Computed values

| compound | symmetry | method | electron-phonon coupling constant λ (r2SCAN) |
|---|---|---|---|
| Hf$_{2}$TiNbGa$_{2}$ | No. 115 | linear response in r2SCAN | 0.54 |
| ThZr5Ni2 | Amm2 | linear response in r2SCAN | 1.16 |